DFT results

Compound, Symmetry, Functional, Result
sulvanite-type Cu3VTe4, "P-43m, No. 215", "the study of doping limits (r²SCAN+rVV10, against HSE06's band edges)", depth of the n-type pinning level below the bottom of the conduction band -0.16 eV; p-type Fermi level limit above E_v -0.19 eV
rock-salt TlBr, -, "the study of doping limits (r²SCAN, against HSE06's band edges)", depth of the n-type pinning level below the bottom of the conduction band 0.52 eV; p-type Fermi level limit above E_v -0.37 eV; lower of the n-type and p-type doping limits -0.37 eV
CsCuTeS3, "P213, No. 198", "the study of doping limits (r²SCAN+rVV10, against HSE06's band edges)", depth of the n-type pinning level below the bottom of the conduction band 1.02 eV; p-type Fermi level limit above E_v 0.67 eV; larger of the doping-limit offsets E_C − E_lim(n) and E_lim(p) − E_V 1.02 eV
TlLaS2, "R-3m, No. 166", "the study of doping limits (r²SCAN+rVV10, against HSE06's band edges)", depth of the n-type pinning level below the bottom of the conduction band 1.29 eV; p-type Fermi level limit above E_v 0.19 eV
CaGeN2, I-42d, "the study of doping limits (r²SCAN, against HSE06's band edges)", depth of the n-type pinning level below the bottom of the conduction band 1.42 eV
chlorargyrite (AgCl), -, "the study of doping limits (r²SCAN, against HSE06's band edges)", depth of the n-type pinning level below the bottom of the conduction band 0.93 eV
Cs2BaNb2O7, C2/m, "the study of doping limits (r²SCAN, against HSE06's band edges)", depth of the n-type pinning level below the bottom of the conduction band -0.87 eV; p-type Fermi level limit above E_v 1.35 eV
Zn3AsICl2, "Pm, No. 6", "the study of doping limits (r²SCAN+rVV10, against HSE06's band edges)", depth of the n-type pinning level below the bottom of the conduction band 0.48 eV; p-type Fermi level limit above E_v -0.02 eV; lower of the n-type and p-type doping limits -0.02 eV
YAgTe2, "P-421m, No. 113", "the study of doping limits (r²SCAN+rVV10, against HSE06's band edges)", depth of the n-type pinning level below the bottom of the conduction band 0.56 eV; p-type Fermi level limit above E_v -0.13 eV